Calculated properties

CuFeBr4 (P-42c) / r2SCAN+U / E_f: -0.58 eV per atom
RbTi(CO3)2 (R-3m) / r2SCAN+rVV10 / E_f: -2.09 eV per atom
EuGdLuO4 (Pmc21) / r²SCAN / E_f: -3.56 eV per atom
Mn2MoN4 (Fd-3m) / r²SCAN / E_f: -0.43 eV per atom
Ti3Se3SBr4 (Pm) / r2SCAN+rVV10 / E_f: -1.33 eV per atom
zinc-blende MgSe (F-43m) / r2SCAN+rVV10 / E_f: -1.45 eV per atom [experimental value: MgSe (phase not stated): formation enthalpy = -272.9 kJ/mol]
PoTe2 (P-3m1) / r2SCAN+rVV10 / E_f: -0.02 eV per atom
Tl2Ag2ICl3 (Fmm2) / r2SCAN+rVV10 / E_f: -0.82 eV per atom
Cs2MnTe2 (Ibam) / r2SCAN+rVV10 / E_f: -1.12 eV per atom
Cs3Co2I9 (P63/mmc), spin-paired calculation / r2SCAN+rVV10 / E_f: -0.87 eV per atom
CNS2F5 (P-1) / r2SCAN+D4 / E_f: -1.05 eV per atom
W2CoB2 (Immm) / PBE / E_f: -0.46 eV per atom
TiVP (Pnma) / r²SCAN / E_f: -1.18 eV per atom
Li6O(CO3)2 (Immm) / r²SCAN / E_f: -1.94 eV per atom
CsK(ClO4)2 (Pm) / HSE06 / E_f: -0.63 eV per atom
TiNiGa (P-62m) / PBE / E_f: -0.55 eV per atom
NaBiHf2O6 (Amm2) / HSE06 / E_f: -2.68 eV per atom
Pb3WO6 (R3) / vdW-DF-cx / E_f: -1.62 eV per atom
Tl2Fe3Mo2O11 (C2) / r²SCAN / E_f: -1.69 eV per atom
TiOsP (P-62m) / r2SCAN+rVV10 / E_f: -0.92 eV per atom
Li2CuAsO4 (Pc) / r²SCAN / E_f: -1.62 eV per atom
(HClO)(Cl2)·H2O (Cm) / rev-vdW-DF2 / E_f: -0.57 eV per atom
KMnF5 (P4/m) / r2SCAN+U / E_f: -2.74 eV per atom
MnRu2 (Pnma) / r²SCAN / E_f: -0.01 eV per atom
Rb2PtSe2 (Immm) / PBE / E_f: -0.90 eV per atom
Ca3InAs3 (Pnma) / r²SCAN / E_f: -1.19 eV per atom
Tl2PdBr4 (P4/mmm) / r2SCAN+rVV10 / E_f: -0.72 eV per atom
Rb2UTcO6 (Fm-3m) / r²SCAN / E_f: -2.46 eV per atom
CsLaFeI7 (R3m) / PBE / E_f: -0.96 eV per atom
Cs4BeP2 (C2/m) / r2SCAN+rVV10 / E_f: -0.49 eV per atom
K2Cu2Cd(CN)6 (Cm) / r²SCAN / E_f: 0.07 eV per atom
Mn2I3Cl (C2) / r2SCAN+U+rVV10 / E_f: -0.96 eV per atom